Computed values

Q: What does r²SCAN+SOC give for the Ca-Mg-Pd-Pt compound Ca2Mg4Pd3Pt in Amm2 (remark: doubtful: it includes the strain energy of another functional's geometry)?
A: The ΔE_mix vs. I4/mmm CaMg2Pt2 and I4/mmm CaMg2Pd2 is -0.625 meV per atom.